First-principles data

| Compound | System | Theory | Result |
|---|---|---|---|
| gaseous CdH | name: cadmium monohydride | ωB97M-V//ωB97X-D3(BJ) | Cd 5s share of the orbital emptied by vertical ionization 50 %; H 1s share of the orbital emptied by vertical ionization 34 %; share of the orbital emptied by vertical ionization that lies outside the free atoms' occupied shells 15 %; root-mean-square radius of the orbital emptied by vertical ionization 1.9 Å |
| gaseous CdBr | name: cadmium monobromide | ωB97M-V//ωB97X-D3(BJ) | Cd 5s share of the orbital emptied by vertical ionization 63 %; Br 4p share of the orbital emptied by vertical ionization 26 %; share of the orbital emptied by vertical ionization that lies outside the free atoms' occupied shells 10 %; root-mean-square radius of the orbital emptied by vertical ionization 2.0 Å |